DFT results

VZnBiO5 (P21/c) / r2SCAN / density: 6.03 g/cm³ / energy above competing phases: 11 meV/atom / cohesive energy: 4.81 eV/atom
TiFeCoAl (F-43m) / r2SCAN+rVV10 / density: 6.63 g/cm³ / energy above competing phases: -21 meV/atom / cohesive energy: 5.12 eV/atom
Al2Ba3Ge3 (Cmcm) / r2SCAN / density: 4.89 g/cm³ / energy above competing phases: 22 meV/atom / cohesive energy: 3.70 eV/atom / states at Fermi level: 0.18 per eV per atom
Al3Sc9N2 (P-3m1) / r2SCAN / density: 3.29 g/cm³ / energy above competing phases: 35 meV/atom / cohesive energy: 4.94 eV/atom / states at Fermi level: 0.75 per eV per atom